Calculated properties

Task: estimate the r2SCAN meta-GGA result for a dilute Ag solute in D019 WCo3 in P6_3/mmc.
Answer: E_sol(Ag_W) 2.51 eV, heat of solution of silver on the tungsten sublattice at the solubility limit 2.51 eV and change in supercell volume on replacing one tungsten atom with silver 4.7 Å3